Simulation summary

HSE06 hybrid DFT predicts that a Ni-for-Y substitution (Ni_Y) in cubic Y₂O₃ (charge 0, spin 1/2, on the Y site with 6 O at a mean 2.28 Å, about Ci symmetry, nucleus: Y with 6 O at 2.20 to 2.35 Å, 4.0 Å from the atom with the most spin, mean of 2 alike) (remark: hardly checked against measurements for such a metal; the isotropic part lacks core polarization) has an A_iso(⁸⁹Y) of -0.95 MHz and an anisotropic ⁸⁹Y hyperfine parameter b (A∥ = a + 2b) of -0.26 MHz.